DFT results

crystal; functional; remark; harmonic free energy of adsorption at 10 Pa and 200 °C [eV]; harmonic free energy of adsorption at 10 Pa and 300 °C [eV]; harmonic free energy of adsorption at 10 Pa and 400 °C [eV]
MoCl₅ on the (110) surface of molybdenum; r²SCAN+rVV10//rev-vdW-DF2; "the same calculation in rev-vdW-DF2 missed its lab check on binding energies; some starts fell apart, so it may be short-lived"; -5.52; -5.23; -4.95
CFCOH adsorbed on Rh(211); optB88-vdW//rev-vdW-DF2; the same calculation in rev-vdW-DF2 missed its lab check on binding energies; -3.14; -2.84; -2.55
CH₃CH₂CH₃ on the (110) surface of tungsten; optB88-vdW//rev-vdW-DF2; the same calculation in rev-vdW-DF2 missed its lab check on binding energies; 0.63; 0.85; 1.07
H2O adsorbed on Co(0001); rev-vdW-DF2; this method missed its lab check on binding energies; 0.61; 0.82; 1.02
adsorbed MoI₃ on Si-terminated Mo₅Si₃(110); RPBE//rev-vdW-DF2; the same calculation in rev-vdW-DF2 missed its lab check on binding energies; -2.36; -2.04; -1.74
adsorbed MoBr₃ on the Mo–Si-terminated t-MoSi₂(110) surface (t = tetragonal); RPBE//rev-vdW-DF2; the same calculation in rev-vdW-DF2 missed its lab check on binding energies; -1.89; -1.59; -1.30
Al(CH3)2Cl adsorbed on Ni(111); optB88-vdW//rev-vdW-DF2; "the same calculation in rev-vdW-DF2 missed its lab check on binding energies; a bond is so stretched that an adsorbate may be little more than its pieces; a pose with a barely broken bond is lower; some starts fell apart, so it may be short-lived"; -0.16; 0.11; 0.37
Al(CH₃CH(CH₂)CH₃)2Cp adsorbed on the Al/Ni-terminated NiAl(110) surface; optB88-vdW//rev-vdW-DF2; "the same calculation in rev-vdW-DF2 missed its lab check on binding energies; some starts fell apart, so it may be short-lived"; 0.24; 0.54; 0.84
cyclo[CH₂CH₂CH₂CH₂CH₂](ads) on Ru(101̄5); r²SCAN+rVV10//rev-vdW-DF2; the same calculation in rev-vdW-DF2 missed its lab check on binding energies; 0.16; 0.41; 0.66
SiF₃N(CH₃)₂/C54-TiSi₂(111) (Si-terminated); r²SCAN+rVV10//rev-vdW-DF2; the same calculation in rev-vdW-DF2 missed its lab check on binding energies; 0.75; 1.00; 1.25
Al(C2H5)2Cp adsorbed on Al/Ir-terminated IrAl(110); rev-vdW-DF2; this method missed its lab check on binding energies; -1.60; -1.25; -0.90
surface-bound SiH₃CH₂CHCH₂ on PtSi (011) in the b < a < c axis setting, Si-terminated; RPBE//rev-vdW-DF2; the same calculation in rev-vdW-DF2 missed its lab check on binding energies; 0.61; 0.90; 1.18
adsorbed Al(CH₃)Br₂ on Al-terminated Al₃Ta(110); optB88-vdW//rev-vdW-DF2; the same calculation in rev-vdW-DF2 missed its lab check on binding energies; -0.74; -0.47; -0.21
adsorbed AlH₃ on Al-terminated RuAl(100); rev-vdW-DF2; this method missed its lab check on binding energies; -1.13; -0.88; -0.62
SiH₃I/t-WSi₂(112) (Si-terminated); r²SCAN+rVV10//rev-vdW-DF2; the same calculation in rev-vdW-DF2 missed its lab check on binding energies; 0.63; 0.86; 1.08
CH₃CH(CH₃)NCHCH₃(ads) on Al-terminated CuAl₂(001), θ phase; optB88-vdW//rev-vdW-DF2; the same calculation in rev-vdW-DF2 missed its lab check on binding energies; -0.79; -0.49; -0.19
Al(C2H5)I2 adsorbed on Al-terminated γ-TiAl(110); RPBE//rev-vdW-DF2; "the same calculation in rev-vdW-DF2 missed its lab check on binding energies; some starts fell apart, so it may be short-lived"; 0.42; 0.70; 0.98
adsorbed NHNH species on the N-terminated (101̄1) facet of ε-phase TaN; rev-vdW-DF2; this method missed its lab check on binding energies; -3.20; -2.93; -2.67
CH₃CHNCH₃ on Al/Sc-terminated Al₃Sc(111); r²SCAN+rVV10//rev-vdW-DF2; the same calculation in rev-vdW-DF2 missed its lab check on binding energies; -0.55; -0.26; 0.01
cyclo[C(CH2CH3)CH2CH2CH2CH] adsorbed on Ir(111); optB88-vdW//rev-vdW-DF2; the same calculation in rev-vdW-DF2 missed its lab check on binding energies; -0.09; 0.20; 0.50
CH3CN adsorbed on Ni/Si-terminated NiSi(111); RPBE//rev-vdW-DF2; the same calculation in rev-vdW-DF2 missed its lab check on binding energies; 0.48; 0.75; 1.03
adsorbed Al(CH₃)F₂ on Al-terminated Al₃Ti(110); r²SCAN+rVV10//rev-vdW-DF2; the same calculation in rev-vdW-DF2 missed its lab check on binding energies; -0.80; -0.54; -0.28
SiF(CH₃)₃ on the (111) surface of platinum; r²SCAN+rVV10//rev-vdW-DF2; the same calculation in rev-vdW-DF2 missed its lab check on binding energies; 0.49; 0.71; 0.93